DFT results

r2SCAN+rVV10 gives trimethylaluminium adsorbed on a full inhibitor layer of butanethiol (bound by BuSH → C4H9* + S* + ½ H2; 2.7 per nm²), less one molecule per cell, on clean (110) facet of W (supercell area of 1.48 nm²) (remark: not checked against measurements) a molecular adsorption energy (negative if bound) of -1.90 eV. optB88-vdW//r2SCAN+rVV10 gives bis(cyclopentadienyl)cobalt adsorbed on a full inhibitor layer of aniline (bound by aniline → C6H6N* + ½ H2; 5.4 per nm²), less one molecule per cell, on clean (111) facet of Cu (supercell area of 1.48 nm²) (remark: not checked against measurements) a molecular adsorption energy (negative if bound) of -0.96 eV.